Benchmark for TmNi4Au (F-43m)

Lattice constant a. Calculations give 6.843 Å with DFT-PBEsol. Measurements give 6.967 Å (MgSnCu4 type, X-ray powder diffraction) and 6.982 Å (MgSnCu4 type, X-ray diffraction).